Computed values

HSE06 predicts that polar orthorhombic ZrO2 (space group Pca2_1) with 3.12% of the cations replaced by Si and 3.12% by Ce (fully relaxed, one Zr30SiCeO64 special quasirandom structure (SQS), single-domain, x_1 along the long axis and x_3 along P, with P referenced to fluorite) (remark: not checked against measurements) has an elastic tensor component C11 of 294 GPa, an elastic tensor component C22 of 381 GPa, an elastic tensor component C33 of 388 GPa, an elastic tensor component C23 of 129 GPa, an elastic tensor component C13 of 88 GPa and an elastic tensor component C12 of 113 GPa.
LDA gives polar o-Hf0.25Zr0.75O2 with 6.25% of the cations replaced by Si (fully relaxed, one Zr23Hf7Si2O64 special quasirandom structure (SQS), single-domain, x_1 along the long axis and x_3 along P, with P referenced to fluorite) (remark: not checked against measurements; a more distorted form of the stress-free polar phase is lower) an elastic tensor component C11 of 342 GPa, an elastic tensor component C22 of 380 GPa, an elastic tensor component C33 of 381 GPa, an elastic tensor component C23 of 139 GPa, an elastic tensor component C13 of 117 GPa and an elastic tensor component C12 of 142 GPa.
r2SCAN+rVV10 predicts that Sc,Cl-codoped polar orthorhombic ZrO2 (Pca2₁) with Sc on 6.25% of cation sites and Cl on 3.12% of anion sites (fully relaxed, one Zr30Sc2O62Cl2 special quasirandom structure (SQS), single-domain, x_1 along the long axis and x_3 along P, with P referenced to fluorite) (remark: not checked against measurements) has an elastic tensor component C11 of 358 GPa, an elastic tensor component C22 of 362 GPa, an elastic tensor component C33 of 344 GPa, an elastic tensor component C23 of 115 GPa, an elastic tensor component C13 of 96 GPa and an elastic tensor component C12 of 139 GPa.
PBEsol gives wurtzite ZnS with Cd on 33.3% of the cation sites (stress-free, one quasi-random Zn32Cd16S48 cell, single domain) (remark: not checked against measurements) an elastic tensor component C11 of 109 GPa, an elastic tensor component C12 of 56 GPa, an elastic tensor component C13 of 46 GPa, an elastic tensor component C33 of 127 GPa and an elastic tensor component C44 of 23 GPa.
r2SCAN+rVV10 gives polar orthorhombic (Pca21) HfO2 with Ba on 6.25% of the cation sites and W on 6.25% of the cation sites (stress-free, one quasi-random Hf28Ba2W2O64 cell, single domain, axis 1 the long one and 3 along the polarization as counted from fluorite) (remark: not checked against measurements) an elastic tensor component C11 of 296 GPa, an elastic tensor component C22 of 361 GPa, an elastic tensor component C33 of 345 GPa, an elastic tensor component C23 of 129 GPa, an elastic tensor component C13 of 91 GPa and an elastic tensor component C12 of 123 GPa.
LDA predicts that vacancy-compensated Ga-doped Pca2₁ Hf0.25Zr0.75O2, Ga on 6.25% of cation sites and vacancies on 1.56% of O sites (fully relaxed, one Zr23Hf7Ga2O63 special quasirandom structure (SQS), single-domain, x_1 along the long axis and x_3 along P, with P referenced to fluorite) (remark: not checked against measurements) has an elastic tensor component C11 of 353 GPa, an elastic tensor component C22 of 395 GPa, an elastic tensor component C33 of 396 GPa, an elastic tensor component C23 of 139 GPa, an elastic tensor component C13 of 119 GPa and an elastic tensor component C12 of 150 GPa.